Computed values

According to LDA (VWN), AuCdSb (space group F-43m) has a DOS within ~0.2 eV of EF of 0.291 states/eV per atom and an average vF of 9.158 10⁵ m/s.
At the PBEsol level, SrCd₂O₃ (space group Cmmm) (remark: doubtful) shows a DOS within ~0.2 eV of EF of 0.061 states/eV per atom.
At the LDA level, Mn₂PI (space group P3m1) shows a DOS within ~0.2 eV of EF of 0.514 states/eV per atom, an average vF of 1.886 10⁵ m/s and a highest spin moment of any atom of 3.290 Bohr magnetons.
At the PBE level, Ba2Sn3 (space group Immm) shows a DOS within ~0.2 eV of EF of 0.657 states/eV per atom.